formula, space group, theory, result
La9Sb16Br3, P63/m, r2SCAN + SOC, spin splitting of the valence band 0.00 meV; VB spin-splitting coefficient α 0.00 eV Å; spin splitting of the conduction band 0.00 meV; conduction-band spin-splitting constant α 0.00 eV Å
Cs2CdI2Cl2, No. 139, r2SCAN + SOC, spin splitting of the valence band 0.00 meV; VB spin-splitting coefficient α 0.00 eV Å; spin splitting of the conduction band 0.00 meV; conduction-band spin-splitting constant α 0.00 eV Å
LaAtCl2, P21/m, r2SCAN + SOC, spin splitting of the valence band 0.00 meV; VB spin-splitting coefficient α 0.00 eV Å; spin splitting of the conduction band 0.00 meV; conduction-band spin-splitting constant α 0.00 eV Å
K2LiBi, No. 63, r2SCAN + SOC, spin splitting of the valence band 0.00 meV; VB spin-splitting coefficient α 0.00 eV Å; spin splitting of the conduction band 0.00 meV; conduction-band spin-splitting constant α 0.00 eV Å
RbAsBrF3, No. 2, r2SCAN + SOC, spin splitting of the valence band 0.00 meV; VB spin-splitting coefficient α 0.00 eV Å; spin splitting of the conduction band 0.00 meV; conduction-band spin-splitting constant α 0.00 eV Å
BaAg2SiSe2S2, No. 5, r2SCAN + SOC, spin splitting of the valence band 0.00 meV; spin splitting of the conduction band 0.00 meV; conduction-band spin-splitting constant α 0.06 eV Å
Zn5In2Te8, I-4m2, r2SCAN + SOC, spin splitting of the valence band 0.00 meV; VB spin-splitting coefficient α 0.12 eV Å; spin splitting of the conduction band 0.00 meV
Ag2NCl3, No. 12, r2SCAN + SOC, spin splitting of the valence band 0.00 meV; VB spin-splitting coefficient α 0.00 eV Å; spin splitting of the conduction band 0.00 meV; conduction-band spin-splitting constant α 0.00 eV Å
Li2CaSiSe4, I-42m, r2SCAN + SOC, spin splitting of the valence band 0.00 meV; VB spin-splitting coefficient α 0.07 eV Å; spin splitting of the conduction band 0.00 meV
Ra3P6O6N8, No. 147, r2SCAN + SOC, spin splitting of the valence band 0.00 meV; VB spin-splitting coefficient α 0.00 eV Å; spin splitting of the conduction band 0.00 meV; conduction-band spin-splitting constant α 0.00 eV Å
SbS2, No. 12, r2SCAN + SOC, spin splitting of the valence band 0.00 meV; VB spin-splitting coefficient α 0.00 eV Å; spin splitting of the conduction band 0.00 meV; conduction-band spin-splitting constant α 0.00 eV Å
Ca2CdP2, No. 36, r2SCAN + SOC, spin splitting of the valence band 0.00 meV; spin splitting of the conduction band 0.00 meV
La2Al4O9, No. 55, r2SCAN + SOC, spin splitting of the valence band 0.00 meV; VB spin-splitting coefficient α 0.00 eV Å; spin splitting of the conduction band 0.00 meV; conduction-band spin-splitting constant α 0.00 eV Å
rubidium pentasulfide, No. 19, r2SCAN + SOC, spin splitting of the valence band 0.00 meV; spin splitting of the conduction band 4 meV
CH14CoN11O7, No. 109, r2SCAN + SOC, spin splitting of the valence band 3 meV; spin splitting of the conduction band 0.00 meV
Na2TlAgCl6, No. 146, r2SCAN + SOC, spin splitting of the valence band 19 meV; VB spin-splitting coefficient α 0.26 eV Å; spin splitting of the conduction band 0.00 meV
Cs2ThAt6, No. 225, r2SCAN + SOC, spin splitting of the valence band 0.00 meV; VB spin-splitting coefficient α 0.00 eV Å; spin splitting of the conduction band 0.00 meV; conduction-band spin-splitting constant α 0.00 eV Å
Ba8P5I, I-4, r2SCAN + SOC, spin splitting of the valence band 0.00 meV; VB spin-splitting coefficient α 0.08 eV Å; spin splitting of the conduction band 0.00 meV
CdZrCl6, No. 162, r2SCAN + SOC, spin splitting of the valence band 0.00 meV; VB spin-splitting coefficient α 0.00 eV Å; spin splitting of the conduction band 0.00 meV; conduction-band spin-splitting constant α 0.00 eV Å
KNaAl2O(AsO4)2, No. 62, r2SCAN + SOC, spin splitting of the valence band 0.00 meV; VB spin-splitting coefficient α 0.00 eV Å; spin splitting of the conduction band 0.00 meV; conduction-band spin-splitting constant α 0.00 eV Å
MgCdTeSe, No. 160, r2SCAN + SOC, spin splitting of the valence band 0.00 meV; spin splitting of the conduction band 0.00 meV; conduction-band spin-splitting constant α 0.06 eV Å
Mg2ZnF6, No. 58, r2SCAN + SOC, spin splitting of the valence band 0.00 meV; VB spin-splitting coefficient α 0.00 eV Å; spin splitting of the conduction band 0.00 meV; conduction-band spin-splitting constant α 0.00 eV Å
NaBeSb, P63/mmc, r2SCAN + SOC, spin splitting of the valence band 0.00 meV; VB spin-splitting coefficient α 0.00 eV Å; spin splitting of the conduction band 0.00 meV; conduction-band spin-splitting constant α 0.00 eV Å
LiAg3Pd3O8, No. 12, r2SCAN + SOC, spin splitting of the valence band 0.00 meV; VB spin-splitting coefficient α 0.00 eV Å; spin splitting of the conduction band 0.00 meV; conduction-band spin-splitting constant α 0.00 eV Å